First-principles data

N diffusion along the Σ11 (332)[1-10] symmetric tilt grain boundary in bcc Ta was studied in PBEsol (remark: the same calculation in r2SCAN missed its lab check), where its energy of substitutional N above the most favourable N configuration there equals 2.11 eV and its relative energy of interstitial N, referenced to the most stable N state there equals 0.00 eV. N diffusion along the coincidence interface of Ru(0001) with N-terminated TiN(111) (16:13 coincidence cell, rotation angle 13.9°, TiN strained by 0.3% and 0.3%) was studied in RPBE (remark: the same calculation in r2SCAN missed its lab check; an idealized interface), where its energy of substitutional N above the most favourable N configuration there equals 0.11 eV. N diffusion along the Σ13 (431)[-111] STGB in bcc Mo was studied in PBEsol (remark: the same calculation in r2SCAN missed its lab check), where its energy of substitutional N above the most favourable N configuration there equals 0.68 eV and its relative energy of interstitial N, referenced to the most stable N state there equals 0.00 eV.